SevenNet-l3i5 (machine-learned potential) predicts that CsLiSO4 (F-43m) has a formation energy of -1.90 eV/atom.
DFT (LDA) gives LaSc2F3At6 (Cm) a formation energy of -2.24 eV/atom.
PET-OMat-S (machine-learned potential) gives LiCaAs (P-6m2) a formation energy of -0.91 eV/atom.
DFT (r2SCAN) predicts that CrCdGaF6 (P312) has a formation energy of -2.52 eV/atom.